Computed values

| compound | symmetry | theory | energy of formation [eV/atom] |
|---|---|---|---|
| LaScO3 | R-3 | GGA-PBEsol | -3.48 |
| InGaAl2P4 | P-42m | PET-OMat-S+D3(BJ) (machine-learned potential) | -0.43 |
| ordered RuGa0.5Al0.5 | P4/mmm | r²SCAN | -0.53 |
| tetragonal SrCuO2 | - | SevenNet-l3i5 (machine-learned potential) | -1.72 |